Computed values

Calculations on ZrSnSe4 (space group P2/m, no. 10) with PBE+D3(BJ) yield a mean spacing of neighbouring layers of 5.972 Å.
With HSE06@PBE, we obtain for LiBeAs (space group P4/nmm, no. 129) a calculated band-gap energy of 1.66 eV.
Calculations on the (11-20) face of Pb4SnSe5 (space group R-3m, no. 166) (4.4-Å-thick slab) with PET-MAD-S 1.6 (machine-learned potential) yield a γ_surf of 0.21 J/m².
Calculations on Li2ScAg2 (space group C2/m, no. 12) with DFT-PBEsol yield a N(E) within ~0.4 eV of EF of 0.459 states/eV per atom.
With DFT-PBEsol, we obtain for substitutional Bi on the Hf site (site 1 of 2) in ordered Hf0.75Zr0.25O2 (space group I-42m, no. 121) (on 1 of 6 sublattice sites) a lattice parameter a of 5.087 Å, a unit-cell parameter c of 10.43 Å, an average distance from the dopant site to its 4 nearest neighbors of 2.196 Å and a relative change in volume per atom of 3.478 %.
Calculations on Zn2AlCr3S8 (space group R-3m, no. 166) with DFT-PBE yield an effective mass of electrons of 0.32 m_e.
Calculations on CsVBr3 (space group P63/mmc, no. 194) with DFT-PBE (remark: not the ground state) yield a maximum atom-resolved spin moment of 2.894 μB. As measured, CsVBr3 (P63/mmc) has an ordered moment of 1.8 μB (CsNiCl3 type, for V, extrapolated to 0 K, neutron diffraction).
Calculations on Zr substituting for Ti in baddeleyite-type TiO2 (space group P21/c) (1 in 8) with PET-MAD-S 1.6 (machine-learned potential) yield an energy of substitution of -1.07 eV.
Calculations on the (10-10) face of AlIn5N6 (space group P31m, no. 157) (15.8-Å-thick slab) with HSE06@PBE yield an electron affinity χ of 4.78 eV.
With DFT-r2SCAN, we obtain for TaNb2N3 (space group P-6m2, no. 187) ((0001) biaxial strain, ε∥ = +1.5%) a N(E) within ~0.4 eV of EF of 0.115 states/eV per atom.
With DFT-PBE, we obtain for a 2D sheet of BiTaSe4 (space group Cm, no. 8) (1-layer) a WF of 5.50 eV.
Calculations on PtGe2 (space group Pnnm, no. 58) with optB88-vdW yield a calculated band-gap energy of 0.00 eV. In experiments on PtGe2 (Pnnm), the band gap is 0 eV (metallic, no gap).
Calculations on Mo substituting for W (site 2 of 4) in W4Ge3Si5 (space group Cm) (1 in 12) with DFT-PBE (remark: doubtful: it includes the strain energy of another functional's geometry) yield an energy of substitution of -0.59 eV.
Calculations on the (11-20) face of Ga2AlAs2Sb (space group P3m1, no. 156) (10.4-Å-thick slab) with DFT-PBEsol yield an electron affinity χ of 4.21 eV.
With DFT-r2SCAN, we obtain for the (100) face of HfWO4 (space group P-1, no. 2) (5.0-Å-thick slab) (remark: doubtful: it includes the strain energy of another functional's geometry) a γ_surf of 2.01 J/m².
With DFT (LDA), we obtain for the neutral S vacancy (site 1 of 3) in ordered SnS1.5Te0.5 (space group P3m1, no. 156) (24-atom supercell) a N(E) within ~0.4 eV of EF of 0.287 states/eV per atom.
With DFT-PBE, we obtain for neutral interstitial N in beta-Ge3N4 (space group P63/m, no. 176) (28-atom cell, Ge-rich growth conditions) (remark: doubtful: it includes the strain energy of another functional's geometry) a formation energy E_f of 4.59 eV.
Calculations on ordered W0.5Mo0.5SSe (space group P3m1, no. 156) with PBE+D3(BJ) yield a lattice parameter a of 3.214 Å and a unit-cell parameter c of 12.40 Å.
Calculations on the (110) surface of zinc-blende InSb (space group F-43m) (11.5 Å film) with LAK yield a valence band maximum below the vacuum level of 4.70 eV. Experiment gives it an ionisation energy of 4.77 eV (single crystal, (110) face, 300 K, p-type, 5e14 cm-3, photoelectric emission).
With rVV10, we obtain for the neutral Se vacancy in NbWSe2Te2 (space group P-6m2, no. 187) (24-atom supercell) (remark: doubtful: the average over energy may be far from the value at the Fermi level itself, and can even change the other way) a N(E) within ~0.4 eV of EF of 0.640 states/eV per atom.
Calculations on YSc4AlN6 (space group Pm, no. 6) with PET-MAD-S 1.6+D3(BJ) (machine-learned potential) yield a G_VRH of 141.7 GPa, a VRH Young's modulus of 336.6 GPa, a maximum phonon frequency at Γ (simulation cell) of 708.2 cm^-1, a ΔH_mix relative to YSc5N6 (P2/m) and YAl5N6 (P2/m) of 52.44 meV atom⁻¹, a νH of 0.188 and a speed of sound (longitudinal, polycrystalline) of 8.913 km s⁻¹.
Calculations on the (001) face of GaCl2 (space group Pnna, no. 52) (9.5-Å-thick slab) with WC yield a valence band maximum below the vacuum level of 6.76 eV.
Calculations on antifluorite Rb2Se with DFT-PBE yield a static relative permittivity of 6.5.
Calculations on the (110) face of FeCo3B2 (space group Fmm2, no. 42) (7.3-Å-thick slab) with DFT-PBE yield a WF of 4.57 eV.